{"formula": "N on O's site with added H near the interface of amorphous Al2O3 on bixbyite In2O3(001)", "case": "2.5 Å into the bixbyite In2O3 from interface 1", "xc": "HISS", "remark": "one site in one model; shallow levels aren't counted; the passivant doesn't stay bonded at the defect; includes a wider rearrangement of the stack; a more oxidized form may be more stable; its depth differs with its charge", "stable charge with the Fermi level at the VBM of bixbyite In2O3 [e]": 6}